First-principles data

[r2SCAN+rVV10] pristine Cu(111), RuO4 adsorbed on a full inhibitor layer of octylphosphonic acid (bound by OctPO3H2 → PC8H18O3* + ½ H2; 5.4 per nm²), less one molecule per cell,, surface cell area 1.48 nm² (remark: it binds more strongly between the inhibitors; the reference layer relaxed to a lower form): shortest distance from the molecule's Ru to an inhibitor's H = 3.10 angstrom, height of the precursor Ru atom above the topmost heavy atom of the undisturbed layer = 1.6 angstrom, net Bader charge on the adsorbed molecule = -0.30 e